Calculated properties

Within r²SCAN+rVV10, the reaction H* + H* → H2(g) (recombinative desorption) at two top atoms that face each other across a trough (Al-H and As-H) on otherwise clean AlAs(110) (1.36 nm² cell) (remark: not checked against measurements) is found to have a reaction energy (to the separated products) of -0.16 eV, a reaction energy (to the adsorbed products, before desorption) of -0.27 eV and a desorption energy of the gaseous product of 0.11 eV.
(111) cleavage with Ni replacing Co atoms at the fracture plane in CoSi₂ (No. 225) (C1 fluorite type, Ni density 2.05 nm⁻² (1/4 planar primitive cells), cell kept neutral, split between atomic planes 1.53 Å apart, Si as the outermost layer on each side) was studied in r2SCAN meta-GGA, where its rigid separation energy (at a rigid opening of 0.25 Å) equals 0.410 J/m², its rigid separation energy (at a rigid opening of 0.45 Å) equals 0.997 J/m², its rigid separation energy (at a rigid opening of 0.65 Å) equals 1.575 J/m², its rigid separation energy (at a rigid opening of 0.9 Å) equals 2.188 J/m², its rigid separation energy (at a rigid opening of 1.4 Å) equals 2.933 J/m² and its rigid separation energy (at a rigid opening of 2.2 Å) equals 3.244 J/m².
A random O atom in amorphous In-Ga oxide (In:Ga = 1:1) (defect-free) was studied in r²SCAN with a full core hole (remark: such values missed their lab check; a learned potential made the glass), where its centroid of the O K-edge absorption (over 528 to 548 eV, with 1 eV broadening, calibrated to ZnO's measured peak, mean over the 3 sites where it's bonded to 4 In) equals 538.05 eV and its centroid of the O K-edge absorption (over 528 to 548 eV, with 1 eV broadening, calibrated to ZnO's measured peak, mean over the 17 sites where it's bonded to 1 In and 2 Ga) equals 538.73 eV.
Within r²SCAN on r²SCAN+rVV10 geometries, a surface O atom (bonded to H and 2 Al, and to Al of the adsorbate; donating 2 H bonds to O; 0.1 Å below the adsorbate-free surface's top heavy atom) beside the adsorbed product of the step O-AlMe(OiPr)* + O3 → O-AlMe(OCMe2-OOOH)* (earlier: AlMe2(OiPr) monomer binds at O-H and loses Me as CH4) on hydroxylated α-Al₂O₃ (0001) facet with bridge-bonded OH at a surface concentration of 15.3/nm² (0.73 nm⁻² coverage) (remark: the product may have lower forms) is found to have a Bader charge of O (ground state) of -1.54 e and a Bader charge of O (with the core hole, counting its charge) of -1.11 e.
Within r²SCAN ΔSCF on r²SCAN+rVV10 geometries, a surface As atom (bonded to 3 Ga, and to Ta of the adsorbate; 0.2 Å below the adsorbate-free surface's top heavy atom) beside intact adsorbed TaCl5 on bare GaAs(110) (coverage 0.74 per nm²) (remark: its lab check passed, but had no case like this; its calibration, in a metal, may not carry over) is found to have a core-level As 3d5/2 binding energy (from the vacuum level of the adsorbate-free surface, calibrated to one measured line) of 45.87 eV.
Within ωB97M-V//r²SCAN+rVV10, the reaction O-H* + ZrCp(NMe2)3 → O-Zr(C5H5)(NMe2)2* + HNMe2 (first ligand exchange) on hydroxylated monoclinic ZrO2(-111), with 2.3 terminal OH, 2.3 bridging OH and 2.3 H2O per nm² (1.33 nm² cell) (remark: not checked against measurements) is found to have an adsorption energy before reaction (negative if bound) of -1.15 eV, a reaction energy (from the separated reactants to the separated products) of -1.78 eV, a reaction energy (from the separated reactants to the separated products, at the best site found) of -1.86 eV and a reaction energy (from the separated reactants to the adsorbed products, before desorption) of -1.49 eV.
Within LAK on r²SCAN geometries, an O atom (bonded to 1 In, 1 Ga and 2 Zn at 1.87 to 2.38 Å) in a-In–Ga–Zn–O with cation ratio In:Ga:Zn = 2:3:1 (quenched structure 4, no defects) (remark: such values missed their lab check; a learned potential made the glass) is found to have a quadrupole coupling C_Q of ¹⁷O of -2.50 MHz.
Within DD-r²SCAN, the Sr–Ta complex (Sr_{Hf}–Ta_{Hf}) in HfO₂ (No. 29) (lowest-energy structure taken separately for each charge) (remark: not checked against measurements) is found to have a relaxation volume (charge -2, Fermi level at the valence band top) of 13.7 Å³ and a relaxation volume (charge -2, Fermi level at the conduction band bottom) of 10.0 Å³.
A C atom (in C9H21O3Ti; bonded to 3 H and C; one of 6 alike) of the adsorbed product of the step O-H* + Ti(OiPr)4 → O-Ti(OiPr)3* + iPrOH on OH-covered β-Ga₂O₃(010) (terminal hydroxyl density 5.8 nm⁻², bridging hydroxyl density 5.8 nm⁻²) (0.73 nm⁻² coverage) was studied in r²SCAN+rVV10 (remark: the product may have lower forms), where its bond length C-H equals 1.09 Å, its bond length C-C equals 1.52 Å and its height above the adsorbate-free surface's top heavy atom equals 1.6 Å.
The reaction O-H* + SiH3(NiPr2) → O-SiH3* + HNiPr2 (first ligand exchange) on Si₀.₅Ge₀.₅(100) with dimer Si sites terminated by OH and dimer Ge sites by H, in a side-to-side alternating pattern along the row (lateral cell area of 1.22 nm²) was studied in transition-state theory on rev-vdW-DF2//r²SCAN+rVV10 (remark: r2SCAN+rVV10 missed its lab check on barriers; one random arrangement of the alloy), where its log10 of the rate constant of crossing the barrier in s⁻¹ (from the adsorbed state, 100 °C) equals 7.1, its log10 of the rate constant of crossing the barrier in s⁻¹ (from the adsorbed state, 200 °C) equals 8.1, its log10 of the rate constant of crossing the barrier in s⁻¹ (from the adsorbed state, 300 °C) equals 8.8 and its log10 of the rate constant of crossing the barrier in s⁻¹ (from the adsorbed state, 400 °C) equals 9.3.
the reactant complex of the gas-phase protolysis AlCl3 + PH3 → Al(PH2)Cl2 + HCl (singlet) was studied in ωB97X-D3(BJ), where its entropy at 298 K and 1 bar relative to the separated reactants equals -138.1 J/(mol K) and its total Hirshfeld charge on the first reactant's atoms equals -0.35 e.
An In atom (bonded to 5 O; 3.76 Å from the defect) at interstitial H (charge -1; as a hydroxyl; nearest metals Zn at 2.5 Å, In at 2.8 Å, Zn at 2.9 Å, Zn at 3.1 Å and In at 3.1 Å) in amorphous In-Zn-O with In:Zn = 1:2 was studied in r2SCAN meta-GGA (remark: such values missed their lab check, which had only other elements; a learned potential made the glass; it may ionize in a larger cell; metals trap two of the electrons, and in HSE06 such forms are almost never as stable as charge +1), where its quadrupole coupling C_Q of ¹¹⁵In equals -161 MHz and its field-gradient asymmetry η equals 0.78.
The Zr–vacancy complex (Zr_{La}–V_{O}) in hexagonal La₂O₃ (defect charge: -2, total spin: 3/2, site: O, coordination: 4 La, mean distance: 2.39 Å, approx. point group: C3v) was studied in DD-PBE0 on HSE06 geometries, where its net spin on all the La atoms equals 1.74 electrons, its net spin on all the O atoms equals 0.93 electrons and its net spin on all the Zr atoms equals 0.33 electrons.
Within harmonic transition-state theory on r²SCAN+rVV10//rev-vdW-DF2, BBr₂* → BBr* + Br* on Mo(110) (remark: the same calculation in rev-vdW-DF2 missed its lab check on barriers; no saddle, as the path falls straight to the products; a reactant or product has no intact minimum) is found to have a log10 of the backward rate constant in s⁻¹ (300 °C, per site at unit coverages) of -0.6.
A Pt dopant on a Ti site in rutile TiO₂ (spin-polarized, total moment 2 μB at charge state +2 and 1 μB at charge state +1) was studied in HSE06 hybrid DFT (remark: the spin is unsure; depends on the cell's size; such values missed their lab check), where its relaxation energy (charge +2, from the geometry of charge +1) equals 0.72 eV, its Huang Rhys factor (charge +2, from the geometry of charge +1) equals 18, its effective phonon energy (charge +2, along the +2/+1 configuration coordinate) equals 31 meV, its relaxation energy (charge +1, from the geometry of charge +2) equals 0.95 eV, its Huang Rhys factor (charge +1, from the geometry of charge +2) equals 23 and its effective phonon energy (charge +1, along the +2/+1 configuration coordinate) equals 34 meV.
Within BEEF-vdW on rescaled rev-vdW-DF2 geometries, the CoAl(110) slab with one Zr atom substituted at the Co site 2.1 Å below its Al/Co-terminated surface (remark: the same calculation in rev-vdW-DF2 missed its lab check on pure metals) is found to have a substitution energy (Zr taken from solid Zr, Co returned to ferromagnetic solid Co) of 1.27 eV and a segregation energy (from the like site 4.1 Å deep, negative if this site is favored) of -1.47 eV.